crystal; symmetry; system; theory; remark; result
SiO2 film on (11-20)-oriented 4H-SiC; -; "O atom (bonded to 2 Si at 1.56 to 1.65 Å with an angle of 172°; 4.4 Å from the defect's centre; 4.6 Å into the amorphous SiO2 from the interface) at an O vacancy (charge -2; 2.0 Å into the amorphous SiO2 from the interface) in a stack"; r2SCAN ΔSCF on HSE06 geometries; "atoms' shifts narrowly missed their lab check; one small model of the interface; its carriers may lie in a trap of the stack's own; the defect has rebonded away from its first site; not converged with the cell's size"; ΔBE (O 1s, same atom, with defect minus without) -1.95 eV
AlBrI* → AlI* + Br* on the Al-terminated D0₂₃ ZrAl3(110) surface; -; -; r2SCAN+rVV10//rev-vdW-DF2; this method puts whole depositions too far uphill; ΔEr (each adsorbed species calculated separately) 0.04 eV
the reaction CO* → C* + O* on Si/Ti-terminated Ti5Si3(0001); -; -; harmonic transition-state theory on optB88-vdW//rev-vdW-DF2; "the same calculation in rev-vdW-DF2 missed its lab check on barriers; the program warned about an electronic state; an adsorbed atom has sunk below the surface"; base-10 logarithm of the per-site reverse rate constant in s⁻¹ at 300 °C and unit coverages -39.3
clean Si0.25Ge0.75(001)-2×1; -; band of the symmetric P-H stretch of PH2 bonded to Si (one mode per cell) at the reacting site after the step PH3(g) → PH2* + H* (at the two atoms of one dimer (bare Si and bare Si)), 2.5 nm² cell; r2SCAN+rVV10; "not checked against measurements; the product may have lower forms"; IR intensity per cell with the field normal to the surface 0.7 km/mol
H-covered Si(110) with one adatom bound to each topmost Si; -; "etch step (*Si)SiCl3 → *SiCl + SiCl2(g) (SiCl2 leaving; once the site has reacted with 2 HCl), A_cell = 1.25 nm²"; HSE06-D3(BJ)//r2SCAN+rVV10 with a ωB97M-V cluster correction; "not checked against measurements; may include the relief of strain in an etched pit; other bonds change too"; reaction energy to the adsorbed products, before desorption -1.05 eV
α-cristobalite SiO2(101) surface with 4.9 single silanol groups per nm²; -; band of the Si-O stretch of OH bonded to Si (3 modes per cell) at the reacting site after the step O-HfCl3* + MeNH2 → O-HfCl2(NHMe)* + HCl (earlier: HfCl4 binds at O-H and loses Cl as HCl), 1.6 nm² per periodic cell; rev-vdW-DF2; the product may have lower forms; average length of the stretching bonds 1.631 angstrom
clean iridium (111) surface; -; ordered monolayer of the phosphonic acid C11H26NO3P (R-PO(OH)2 → RPO3H* + ½ H2, R = 11-aminoundecyl), grafting density 3.93 molecules/nm², 1 per simulation cell; BEEF-vdW on rev-vdW-DF2 geometries; "this kind of calculation missed its lab check; such changes were mostly too negative"; change in work function after coating (Δφ) -2.87 eV
N2O* → NO* + N* step on the (0001) facet of Ru precovered with 1.3 DMPD per nm²; -; 1.59 nm² cell, dmpd: 2,4-dimethylpentadienyl; harmonic transition-state theory on optB88-vdW//rev-vdW-DF2; the same calculation in rev-vdW-DF2 missed its lab check on clean surfaces' barriers; "log10 k_fwd (s⁻¹) at 200 °C 10.8; log10 k_fwd (s⁻¹) at 300 °C 11.2; log10 k_fwd (s⁻¹) at 400 °C 11.5; base-10 logarithm of the per-site reverse rate constant in s⁻¹ at 300 °C and unit coverages -7.0; log10 of the reactive sticking coefficient at 300 °C, neglecting site blocking by the layer 0.0"
initially bare Ag(111), after adsorbing 3.5 F per nm²; -; 0.86 nm² cell; rev-vdW-DF2//r2SCAN+rVV10; r2SCAN+rVV10 missed its lab check on level shifts; "surface work function 5.79 eV; work-function difference, modified minus unmodified surface 1.06 eV"
amorphous SiOₓ with x = 1.75 (modelled as Si40O70); -; one N2 molecule, at one cell's bottleneck, in a ring of 8 Si and 8 O atoms, centred 2.34 Å from the nearest atom of the undisturbed glass, closest contact N to O 2.64 Å, at the transition state; r2SCAN+rVV10; the glass is a bond-switching model; "highest harmonic normal-mode frequency of the gas species with the glass network fixed 2500 cm^-1; guest harm. vib. freq. (2nd highest, glass fixed) 230 cm^-1; 3rd highest guest harmonic frequency in the frozen-host approximation 190 cm^-1; harmonic wavenumber ν̃ of the 4th highest guest mode in a rigid glass matrix 160 cm^-1; harmonic wavenumber ν̃ of the 5th highest guest mode in a rigid glass matrix 100 cm^-1"
gas-phase reaction SiMe3(OAc) → SiMe3 + OAc; -; -; a collision-limit estimate on ωB97M(2)//PBE0-D3(BJ); not checked against measurements; upper bound on log10(k∞/s⁻¹) at 200 °C -37.8
fluorinated (-111) surface of monoclinic HfO2 with 18.3 F atoms per nm²; -; "surface Hf atom (bonded to 4 F and 4 O; 2.2 Å below the adsorbate-free surface's top heavy atom) beside intact adsorbed MoF6, surface coverage 0.76 nm⁻²"; HSE06 ΔSCF on r2SCAN+rVV10 geometries; "its lab check passed, but had no case like this; the surface is metastable, as it has a lower form; its calibration, in a metal, may not carry over; a bond of the surface opens; less sure for a transition metal in a compound"; BE(Hf 4f7/2) relative to E_vac of the surface prior to adsorption (single-line experimental calibration) 24.94 eV
amorphous oxide of Ga and Zn in the atomic ratio 5:1; -; "O atom (bonded to 2 Ga and 1 Zn; 2.51 Å from the defect) at interstitial H (charge -1; as H on metal; nearest metals Zn at 1.7 Å, Ga at 1.7 Å, Zn at 2.5 Å, Ga at 2.9 Å and Ga at 3.1 Å)"; LAK on r2SCAN geometries; "such values missed their lab check; a learned potential made the glass; usually not the lowest form at this charge"; nuclear quadrupole coupling constant C_Q of ¹⁷O 4.51 MHz
adsorbate-free θ-phase TaN(0001) with Ta as the top layer; -; ordered monolayer of the thiol C8H18S (R-SH → RS* + ½ H2, R = octyl), grafting density 5.38 molecules/nm², 2 per simulation cell; rev-vdW-DF2; "this kind of calculation missed its lab check; such tilts were far too large"; mean polar angle of the tail axes w.r.t. the surface normal 28 degrees
intermetallic Ni2Al3; P-3m1; randomly distributed substitutional Cl on Ni sites, concentration 15% on the nickel sublattice, 6.0 per 100 sites overall, frozen ions, orientationally averaged; PBEsol + Kubo-Greenwood; the lattice partly rebuilt itself on relaxing; "residual resistivity ρ0 153 μΩ cm; ratio of residual resistivity ρ0 to defect content 26 μΩ cm per % of sites"
amorphous In-Zn oxide (In:Zn = 1:3); -; "O atom (bonded to 4 Zn; to 3 Zn without the defect; 3.65 Å from the defect) at interstitial H (charge +1; as a hydroxyl; nearest metals Zn at 2.3 Å, Zn at 2.5 Å, In at 2.8 Å, In at 2.8 Å and In at 3.0 Å)"; LAK on r2SCAN geometries; "such values missed their lab check; a learned potential made the glass; includes a lasting rearrangement of the glass"; nuclear quadrupole coupling constant C_Q of ¹⁷O 2.15 MHz
hydroxylated α-Al2O3(0001) slab carrying 15.3 bridging OH groups per square nanometre; -; "reaction O-H* + O-Zn(OH)* → (O)2Zn* + H2O (condensation; following O-H* + ZnMe2 → O-ZnMe* + CH4 and then O-ZnMe* + H2O → O-Zn(OH)* + CH4; the grafted Zn is bonded to one O and two OH of the surface), A_cell = 1.37 nm²"; r2SCAN+rVV10; charges from the smooth valence density; net charge on the reacting Zn atom from Bader analysis of the transition state 1.28 e
α-AlF3(11-20); -; reaction Al* + 3 F* + HI(g) → Al vacancy + AlF2I(g) + HF(g) at a top Al atom (originally bonded to 5 F), 1.39 nm² slab cell; HSE06-D3(BJ)//r2SCAN+rVV10; r2SCAN+rVV10 missed its lab check on which materials etch; overall reaction energy per removed atom 4.12 eV
aluminum dangling bond with three N neighbours plus an added Cl atom, near the interface of Si3N4 grown on the polar faces of Al0.25Ga0.75N; -; in the Al0.25Ga0.75N layer, 0.7 Å from its metal-polar (0001) boundary with Si3N4 (interface 1); HSE06; "one site in one model; shallow levels aren't counted; a lower structure may be missing"; stable charge state for EF from EV to EC in Al0.25Ga0.75N 0.00 e
Pt substituting for Hf in amorphous Hf41Si11N48; -; site-averaged; RPBE on r2SCAN geometries; "not checked against measurements; a learned potential made the glass"; site-substitution energy against elemental bulk Pt and Hf 2.43 eV
B1 lead sulfide; -; K interstitial; DD-RSH-CAM + a hydrogenic model with r2SCAN's band mass; "a lower state may be missing; spin-orbit coupling matters here, and is left out; this method missed its lab check"; "(0/1+) CTL above the VBM 0.59 eV; (0/1+) CTL below the CBM 0.00 eV"
inward migration of S at the PtSi(011) surface with Si termination; -; b < a < c, S coverage 1.3 nm⁻², from the lowest-energy adsorption site to the lowest-energy site at depth ≤ 2.37 Å; r2SCAN+rVV10 on rescaled rev-vdW-DF2 geometries; "not checked against measurements; the saddle leads to a state with a displaced host atom"; Ea (overall, without ZPE) 4.42 eV
Si–N bond cleavage by aqueous HF2⁻ in the silicon nitride cluster model Si(NH2)2(OH)-NHSiH3; -; microsolvated by 4 extra waters, 1 mol/L etchant, associative route; ωB97M-V/SMD//B3LYP-D4; "this method missed its lab check; probably overstates the barrier, as another protonated group would leave first; ωB97M-V's Si-N barriers are far below those from measured etch rates"; "gas-phase electronic contribution to ΔG‡ at 25 °C 152.5 kJ mol⁻¹; implicit solvation term in ΔG‡ (25 °C) -79.9 kJ mol⁻¹; ΔZPVE term in ΔG‡ (25 °C) -6.6 kJ mol⁻¹; thermal enthalpy term ΔH‡_therm of the Gibbs energy of activation at 25 °C -4.5 kJ mol⁻¹; ΔG‡ − ΔH‡ at 25 °C (entropic term, −TΔS‡) 11.0 kJ mol⁻¹"
non-crystalline ZrO2; -; reaction Zr-O + CH3OH → Zr-OCH3 + H-O of one molecule with one Zr-O bond, single 2.01 Å bond picked for low TS energy, attacked Zr 7-fold coordinated by O, leaving O 2-fold coordinated by Zr, bond angle at that O 150°; r2SCAN+rVV10; "this method missed its lab check on reaction energies; a learned potential made the glass; other bonds change too; the search is unsure in glasses with a metal; the molecule falls apart with no barrier; includes a lasting rearrangement of the glass"; energy change on reaction, starting from the free gas and the gas-free glass (negative when favoured) -0.26 eV